- freestanding (011)-oriented monoclinic Hf0.5Zr0.5O2 (P21/c) thin film with a thickness of 7 cation layers, bare, with alternating planes of hafnium and zirconium: r²SCAN+rVV10 (remark: the same calculation in HSE06 missed its lab check; the k-mesh can miss a band edge) bulk-referenced IP of the surface with the higher vacuum energy 6.73 eV, ionization energy (IE) from the bulk VBM to the lower of the two faces' vacuum levels 6.33 eV
- freestanding (-101)-oriented monoclinic HfO2 (P21/c) thin film with a thickness of 8 cation layers, substitutional NH on O sites, 1 per side per 35 Å² cell: HSE06 on r²SCAN+rVV10 geometries (remark: this method missed its lab check; sensitive to the arrangement of H; the k-mesh can miss a band edge) bulk-referenced ionization potential (average of the two surfaces) 7.09 eV
- substrate-free ZrO2 film with a thickness of 6 cation layers, cut parallel to the (100) plane of the polar Pca21 crystal, c as the polar axis, uptake of 3 H2O per surface in a 26 Å² cell: HSE06 on r²SCAN+rVV10 geometries (remark: this method missed its lab check; some molecules are loosely bound and turn easily; sensitive to the arrangement of H; the k-mesh can miss a band edge) bulk-referenced IP of the surface with the higher vacuum energy 7.35 eV, ionization energy (IE) from the bulk VBM to the lower of the two faces' vacuum levels 7.30 eV